When Fm3̄m NbC(100) on top of Pm3̄m ErMg(100), fit 2 is calculated with r2SCAN+rVV10, the ideal work of separation (W_sep) is 2.42 J m⁻², the smallest cross-interface atomic separation is 2.36 angstrom and the contact potential difference Φ(NbC) − Φ(ErMg) is 0.532 eV. When NaSi5N7 (P63mc) is calculated with DFT-r2SCAN, the epitaxial strain on GaN(0001) at the optimal symmetry-conserving lattice match is 2.1 %, the minimum matching area on GaN(0001) within 2% lattice mismatch is 114 Å², the in-plane strain for the best simple symmetry-conserving match to (0001)-oriented GaN is 2.1 % and the misfit strain for the best simple lattice match to GaN(0001) is 2.1 %. When P3̄m1 MgI₂(0001) on top of P3̄m1 Li₂CeP₂(0001) is calculated with r2SCAN+rVV10, the ideal work of separation (W_sep) is 0.272 J m⁻², the smallest cross-interface atomic separation is 2.90 angstrom and the interface dipole potential is -0.234 eV. We ran r2SCAN+rVV10 on the ZrO₂(100) (polar orthorhombic hafnia structure)/In(101) interface and found that its interface distance d_int is 2.28 angstrom. We ran r2SCAN+rVV10 on Im3̄m W(110) on top of P2₁/c As₂S₃(010) (remark: this method failed a lab check: work of separation) and found that its ideal work of separation (W_sep) is 2.79 J m⁻². We ran r2SCAN+rVV10 on Fm3̄m CaO(100) on top of R3c LiNbO₃(112̄0) and found that its ideal work of separation (W_sep) is 0.965 J m⁻² and its smallest cross-interface atomic separation is 1.84 angstrom. We ran DFT-PBEsol on hexagonal Al₃Pa (P6₃/mmc) and found that its calculated band-gap energy is 0.00 eV. When hexagonal CuNaS (P6₃/mmc) is calculated with DFT-r2SCAN, the strain ε of the best symmetry-retaining coincidence lattice with Si(111) is 1.2 %, the smallest commensurate supercell area on Si(111) with at most 2% strain is 13 Å², the misfit strain for the best simple symmetry-preserving match to Si(111) is 1.2 % and the epitaxial strain on Si(111) (best simple match) is 1.2 %. When R3̄m GeSb₂Te₄(0001) on top of C2/m In₂Ge₂O₇(010) is calculated with r2SCAN+rVV10, the ideal work of separation (W_sep) is 0.516 J m⁻², the smallest cross-interface atomic separation is 2.89 angstrom and the interface dipole potential is -0.778 eV. We ran r2SCAN+rVV10 on Pnma CaZrO₃(001) on top of P2₁/c Pb₂O₃(100) and found that its ideal work of separation (W_sep) is 0.729 J m⁻², its smallest cross-interface atomic separation is 2.31 angstrom and its interface dipole potential is -0.169 eV. When hexagonal IrYZn (P6̄2m) is calculated with DFT-r2SCAN, the bulk modulus B_0 is 121 GPa. When Fm3̄m SrS(100) on an I4/mmm Ba₂SnO₄(001) substrate, fit 2 is calculated with r2SCAN+rVV10 with HSE06 band edges, the valence band offset E_v(SrS) − E_v(Ba₂SnO₄) is 0.668 eV and the conduction band offset E_c(SrS) − E_c(Ba₂SnO₄) is -0.337 eV.